V₇(PO₄)₆ (#2) | Meep, on r2SCAN | WGP ER (λ = 248 nm) 3.0 dB | wire-grid transmittance T at λ = 248 nm 86 %
Y₆RuO₁₂ (#148) | Meep, on r2SCAN with the gap of HSE06 | WGP ER (λ = 248 nm) 2.3 dB | wire-grid transmittance T at λ = 248 nm 89 %
Ca₅Sn₃O (#140) | Meep, on r2SCAN | WGP ER (λ = 248 nm) 17.0 dB | wire-grid transmittance T at λ = 248 nm 41 %
Sc₃PtCu₂ (#164), gap: HSE06, wavelength: 248, period: 100, width: 30, height: 150 | Meep, on PBEsol | WGP ER (λ = 248 nm) 34.8 dB | wire-grid transmittance T at λ = 248 nm 44 %
Sc₃MgAg₄ (#123) | Meep, on r2SCAN | WGP ER (λ = 248 nm) 22.1 dB | wire-grid transmittance T at λ = 248 nm 44 %
Cu₂CoO₄ (#227) | Meep, on r2SCAN+U | WGP ER (λ = 248 nm) 10.0 dB | wire-grid transmittance T at λ = 248 nm 42 %
HfCoGa (#189) | Meep, on r2SCAN | WGP ER (λ = 248 nm) 29.4 dB | wire-grid transmittance T at λ = 248 nm 49 %
Zn₂VO₄ (#91) | Meep, on r2SCAN with the gap of HSE06 | WGP ER (λ = 248 nm) 12.5 dB | wire-grid transmittance T at λ = 248 nm 65 %
TiWB₂ (#38), gap: HSE06, wavelength: 248, period: 100, width: 30, height: 150 | an index that was given by hand (remark: with an index that was given by hand) | WGP ER (λ = 248 nm) 30.7 dB | wire-grid transmittance T at λ = 248 nm 46 % | refractive index n of the film at 248 nm 2.13 | extinction coefficient k of the film at 248 nm 2.35
Sb₈Te₃ (#166) | Meep, on r2SCAN+D4 | WGP ER (λ = 248 nm) 14.7 dB | wire-grid transmittance T at λ = 248 nm 41 %
Na₂Cu₅Si₄O₁₄ (#2) | Meep, on r2SCAN+U with the gap of HSE06 | WGP ER (λ = 248 nm) 4.5 dB | wire-grid transmittance T at λ = 248 nm 77 %
ZrPdSb (#62), gap: HSE06, wavelength: 248, period: 100, width: 30, height: 150 | Meep, on PBEsol | WGP ER (λ = 248 nm) 31.9 dB | wire-grid transmittance T at λ = 248 nm 44 %
Sr₂Ti₆O₁₃ (#12), gap: own, wavelength: 248, period: 100, width: 30, height: 150 | Meep, on r2SCAN | WGP ER (λ = 248 nm) 28.3 dB | wire-grid transmittance T at λ = 248 nm 46 %
alpha-VO(SO₄) (#85) | Meep, on r2SCAN+U with the gap of HSE06 | WGP ER (λ = 248 nm) 0.5 dB | wire-grid transmittance T at λ = 248 nm 98 %
MnFe₃O₅ (#63) | Meep, on r2SCAN+U with the gap of HSE06 | WGP ER (λ = 248 nm) 19.8 dB | wire-grid transmittance T at λ = 248 nm 50 %
NaCa3IrO6 (R-3c) | Meep, on r2SCAN with the gap of HSE06 | WGP ER (λ = 248 nm) 2.7 dB | wire-grid transmittance T at λ = 248 nm 85 %